When a near-interface V_Ga for Si$_3$N$_4$ on polar-face Al$_{0.25}$Ga$_{0.75}$N (5.8 Å into the Al0.25Ga0.75N from interface 1, the metal face, (0001), of Al0.25Ga0.75N against Si3N4, at a site bonded to 4 N) is calculated with r2SCAN (remark: one site in one model; the defect moves or rebonds away from this site; the same calculation in HSE06 missed its lab check), the ε(+3/0) − E$_{VBM}$, Al$_{0.25}$Ga$_{0.75}$N is 0.30 eV. When a Ga dangling bond (backed by three N) with Si in place of the Ga near the interface of SiO2 on the polar faces of Al0.25Ga0.75N (0.5 Å into the Al0.25Ga0.75N from interface 1, the metal face, (0001), of Al0.25Ga0.75N against SiO2) is calculated with TASK (remark: one site in one model; one charge is only metastable; the defect moves or rebonds away from this site; the carrier is trapped on other atoms nearby; the same calculation in HSE06 missed its lab check), the ε(-1/-2) − E$_{VBM}$, Al$_{0.25}$Ga$_{0.75}$N is 3.80 eV. When a V_O–N complex near the Al$_2$O$_3$/Al$_{0.25}$Ga$_{0.75}$N(0001) interface (0.8 Å into the amorphous Al2O3 from interface 1, the Ga face, (0001), of Al0.25Ga0.75N against Al2O3) is calculated with r2SCAN (remark: one site in one model; one charge is only metastable; the glass itself may hold the carrier; a lower electronic state wasn't relaxed; the same calculation in HSE06 missed its lab check), the ε(+3/+2) − E$_{VBM}$, Al$_{0.25}$Ga$_{0.75}$N is -0.30 eV.